First-principles data

MAX-phase V2GaC, Hf_Ga center, 1 in 8 by DFT-PBEsol => density of states within about 0.4 eV of the Fermi level 0.587 states/eV per atom
Sc8Hf2Zr (P-1) by DFT-PBEsol (remark: doubtful: it relaxed to a cell whose proportions differ from the given one's by over 8%) => density of states within about 0.4 eV of the Fermi level 1.501 states/eV per atom, shear modulus (Hill average) 32.68 GPa, Young's modulus (Hill average) 84.07 GPa, Poisson's ratio (Hill average) 0.286, longitudinal speed of sound in a polycrystal 4.522 km/s, transverse speed of sound in a polycrystal 2.474 km/s
Ca2Ge3O8 (C2/m) by DFT (LDA) (remark: doubtful) => hole mass (harmonic mean over directions) 2.371 m_e
Cr2Co(110) surface (I4/mmm), 8.5 Å film by HSE12 => theoretical band gap 0.0 eV
La3Pd2CuIn3 (P31m) by DFT-HSE06 => density of states within about 0.4 eV of the Fermi level 0.509 states/eV per atom
TiMoSe4 (Cm), two-dimensional crystal, 2 layers by r2SCAN+D3(BJ) => mean distance to the nearest neighbour 2.529 Å, height between the outermost atoms 9.658 Å, mean spacing of the layers 6.348 Å
Ca4Zn2Al (R-3m) by DFT (LDA) (remark: doubtful: it includes the strain energy of another functional's geometry) => energy of formation -0.1 eV/atom
LaCoAl6 (P4/mmm) by r2SCAN+SOC => density of states within about 0.4 eV of the Fermi level 0.380 states/eV per atom
L12 VIr3, Mg_V center, 1 in 8 by DFT-r2SCAN => lattice constant a 3.816 Å, mean distance from the doped site to its 12 nearest neighbours 2.747 Å, change in volume per atom 0.500 %
GaBiO4 (Cmmm), S_O center (next to 1 Bi and 2 Ga), 1 in 16 by DFT-r2SCAN (remark: doubtful: the result may have an error that comes from the set-up or the analysis) => mean distance from the doped site to its 3 nearest neighbours 2.353 Å
B3NPAs(010) surface (Cm), 5.9 Å film by DFT-r2SCAN => surface energy 0.1 J/m2
K2AuSb (Cmcm), Se_Sb center, 1 in 8 by mBJ => theoretical widest gap near the Fermi level 1.164 eV, theoretical gap between filled and empty levels 0.000 eV